Within r²SCAN, an B interstitial at the Σ3(112)[1-10] symmetric tilt boundary in CaF2-type CoSi2 (most stable interstitial site that displaces no host atom, one solute atom per 1.04 nm²) (remark: not checked against measurements; it's nearly two separate defects in one place) is found to have a segregation energy from its most stable form, which pushes one Co off its site into an interstice, in bulk CoSi2 (negative if bound) of 0.11 eV.
Within r2SCAN with semicore states, a Zn atom (bonded to 5 O at 1.89 to 2.47 Å) in amorphous gallium zinc oxide with an atomic Ga:Zn ratio of 1:1 (defect-free, quenched sample 8) (remark: such values missed their lab check; a learned potential made the glass; the sign means little, as η is near 1) is found to have a C_Q(⁶⁷Zn) of -19.1 MHz.